With r2SCAN+rVV10, we obtain for (benzene)(1,3-cyclohexadiene)ruthenium adsorbed on bare cubic TaN(100), distorted (1.54 nm² cell) (remark: a structure isn't fully relaxed; crowded by its periodic images; the adsorbed molecule has a nearly broken bond; the ideal slab's distortion is peculiar to this cell) a shortest distance from the molecule's C to the surface's Ta of 2.18 Å, a shortest distance from the molecule's Ru to the surface's N of 2.04 Å, an elongation of the molecule's most stretched Ru-C bond on adsorption of 127 % and a net Bader charge of the adsorbed molecule of -1.98 e.